First-principles data

Q: What does r2SCAN give for NbCoPtAl (F222)?
A: The V/N is 15 A^3/atom.

Task: estimate the MS1 result for ordered Ta₀.₇₅Nb₀.₂₅Rh₃ (Im-3m, no. 229).
Answer: D(E) averaged from about 0.4 eV below to about 0.4 eV above E_F 0.470 states/eV per atom and energy of mixing ΔE_mix (reference states: TaRh₃ and NbRh₃, both in space group Pm-3m) 0.224 meV/atom

Q: What does r2SCAN give for a neutral tellurium vacancy defect in PbTe₂ (Pa-3, no. 205) (in the lead-rich limit, using a cell of 24 atoms)?
A: The formation energy E_f is 0.5 eV.

Task: estimate the HSE06 result for the neutral fluorine self-interstitial in Ge₃PO₄F₃ (P1, no. 1) (33-atom simulation cell).
Answer: calculated widest band gap in the vicinity of the Fermi level 2.203 eV, calculated occupied-unoccupied gap 2.203 eV, net magnetic moment of the simulation cell (spin only) 1 μ_B and maximum spin magnetic moment on a single atom 0.211 μ_B